Ru2CoCuAl2 (No. 123), (1 1 0) facet, 4.1 Å film by r2SCAN meta-GGA -> density of states within about 0.2 eV of the Fermi level 0.860 states/eV per atom, spin polarisation near the Fermi level -35.21 %, largest spin moment on one atom 1.336 μB
HfCoAl2 (Cmcm), (001) surface, 9.9 Å film by DFT (PBEsol) -> density of states within about 0.2 eV of the Fermi level 0.510 states/eV per atom
Ca3NiAl3Si2 (No. 189), (10-10) facet, 17.7 Å film by r2SCAN meta-GGA -> density of states within about 0.2 eV of the Fermi level 0.534 states/eV per atom
Ti8C2N3 (C2/m), (110) surface, 15.3 Å film by r2SCAN meta-GGA -> density of states within about 0.2 eV of the Fermi level 0.675 states/eV per atom
MgScNi (No. 189), (10-10) facet, 12.1 Å film by r2SCAN meta-GGA -> density of states within about 0.2 eV of the Fermi level 0.798 states/eV per atom
PtNi4CuAl4 (Amm2), (010) surface, 3.8 Å film by DFT (PBEsol) -> density of states within about 0.2 eV of the Fermi level 0.664 states/eV per atom
Mg8In3 (No. 12), (1 1 0) facet, 8.1 Å film by HSE06 hybrid DFT -> density of states within about 0.2 eV of the Fermi level 0.382 states/eV per atom
Sr4RhAg2 (No. 12), (1 1 0) facet, 13.2 Å film by HSE06 hybrid DFT -> density of states within about 0.2 eV of the Fermi level 0.565 states/eV per atom
ScNiSn (F-43m) by DFT-LDA -> density of states within about 0.2 eV of the Fermi level 1.068 states/eV per atom, mean Fermi velocity 2.794 10⁵ m/s
CaAg2Ga (No. 166), (11-20) facet, 11.3 Å film by MGGAC -> density of states within about 0.2 eV of the Fermi level 0.565 states/eV per atom
Nb6Mo5Cu (No. 71), (0 0 1) facet, 13.5 Å film by HSE06 hybrid DFT -> density of states within about 0.2 eV of the Fermi level 0.691 states/eV per atom
Ti2Ag3 (No. 129), (1 0 0) facet, 6.7 Å film by r2SCAN meta-GGA -> density of states within about 0.2 eV of the Fermi level 0.743 states/eV per atom, spin polarisation near the Fermi level 18.52 %, largest spin moment on one atom 1.572 μB
Zr2ZnN (No. 63), (1 0 0) facet, 6.5 Å film by r2SCAN+SOC (remark: doubtful: the cells may differ in a second way, such as a distortion that only some of them made, so their differences needn't come from the stated change) -> density of states within about 0.2 eV of the Fermi level 0.694 states/eV per atom
TaW2Mo4 (No. 107), (1 1 0) facet, 6.7 Å film by r2SCAN meta-GGA -> density of states within about 0.2 eV of the Fermi level 0.950 states/eV per atom
HfNb2Ga2 (No. 127) by HSE06 hybrid DFT -> density of states within about 0.2 eV of the Fermi level 0.479 states/eV per atom
Ti4AlSb, (110) film, about 10 Å thick (on the ordered crystal's own axes) by HISS -> density of states within about 0.2 eV of the Fermi level 0.608 states/eV per atom